| crystal | space group | functional | remark | heat of formation [eV atom⁻¹] | observed |
|---|---|---|---|---|---|
| cubic PdNa₂H₆ | Fm3̄m | PET-OMat-S (machine-learned potential) | - | -0.22 | - |
| orthorhombic Zr₂O | Pnnm | LDA | doubtful: it includes the strain energy of another functional's geometry | -2.11 | - |
| monoclinic Bi₄As₄Se₈Te₃S | Pm | rev-vdW-DF2 | - | -0.18 | - |
| AuIn3 | Pmmn | r2SCAN+D3(BJ)-ATM+SOC | doubtful: it includes the strain energy of another functional's geometry | -0.15 | - |
| cubic MnRbCsI₆ | F4̄3m | r2SCAN | - | -1.22 | - |
| hexagonal FeTiP | P6̄2m | rSCAN | doubtful: it includes the strain energy of another functional's geometry | -0.97 | - |
| tetragonal Ni₂La₂O₅ | P4₂/m | HSE06 | - | -2.50 | - |
| monoclinic NbHfS₂Te₂ | P2/m | PBEsol | doubtful: it includes the strain energy of another functional's geometry | -0.98 | - |
| trigonal Zn₂CdSe₂Te | P3m1 | rev-vdW-DF2 | doubtful: it includes the strain energy of another functional's geometry | -0.55 | - |
| monoclinic AlV₈Ge₂ | C2/m | MACE-MPA-0 (machine-learned potential) | - | -0.22 | - |
| cubic ordered Ba₀.₅Sr₀.₂₅Ca₀.₂₅ | F4̄3m | r2SCAN | - | 0.01 | - |
| tetragonal ZnCu₂Au | I4/mmm | r2SCAN-L | doubtful: it includes the strain energy of another functional's geometry | -0.08 | - |
| monoclinic SnSi₂N₄ | P2₁/m | MACE-MPA-0 (machine-learned potential) | - | -0.65 | - |
| orthorhombic PtRu₂Zr₆Si₆ | Immm | PBEsol | - | -1.01 | - |
| tetragonal InAu₈ | I4/mmm | PBEsol | - | -0.06 | - |
| RuCu6Ni2 | Immm | MACE-MPA-0 (machine-learned potential) | - | 0.13 | - |
| monoclinic In₂Sc₃Te₆ | C2/m | SG4 | doubtful: it includes the strain energy of another functional's geometry | -0.86 | - |
| tetragonal ZnCuTi₄ | P4/mmm | HSE06 | doubtful: it includes the strain energy of another functional's geometry | -0.13 | - |
| tetragonal Al₂SrS₄ | I422 | LDA | - | -1.57 | - |
| orthorhombic NiPdTe | Pnma | PBEsol | - | -0.28 | - |
| cubic AlCuIrZr | F4̄3m | MS1 | doubtful: it includes the strain energy of another functional's geometry | -0.69 | - |
| monoclinic CdPb₄S₂Te₃ | Cm | PET-OMat-S (machine-learned potential) | - | -0.41 | - |
| K2PdS2 | Pbam | PBEsol | - | -0.93 | - |
| TaSe2H | R3m | PET-OMat-S (machine-learned potential) | doubtful: it includes the strain energy of another functional's geometry | -0.74 | - |
| orthorhombic Ga₂InAs₃ | C222₁ | PET-OMAD-S (machine-learned potential) | - | -0.26 | - |
| Ge3Si2C | P3m1 | LDA | doubtful: it includes the strain energy of another functional's geometry | 0.41 | - |
| orthorhombic Al₇GaSb₄As₄ | Pmm2 | HSE06 | - | -0.41 | - |
| orthorhombic CdAg₂SiSe₂Te₂ | Fmm2 | LDA | doubtful: it includes the strain energy of another functional's geometry | -0.16 | - |
| rhombohedral CuCo₂Sc₄ | R3̄m | PBEsol | - | -0.25 | - |
| Li2ZrO3 | Cmmm | vdW-DF-cx | doubtful: it includes the strain energy of another functional's geometry | -2.91 | Li2ZrO3 (C2/c): formation enthalpy = -1760.2 kJ/mol, or -3.0405 eV/atom (298.15 K) |
| tetragonal Ga₆Ag₂Pt₇PdLa₄ | I4̄2m | PET-OMat-S (machine-learned potential) | - | -0.86 | - |
| Mo2VSe6 | Cm | BEEF-vdW | doubtful: it includes the strain energy of another functional's geometry | -0.62 | - |